When a pair made of Cl replacing C and interstitial N in 4H-SiC (ground-state configuration in each charge state) is calculated with r²SCAN (remark: not checked against measurements), the relaxation volume (charge 0) is 16.9 Å³, the slope of the formation energy with tensile biaxial strain in the (001) plane (charge 0) is -124 meV/% and the slope of the formation energy with tensile strain under uniaxial stress along [100] (charge 0) is -49 meV/%.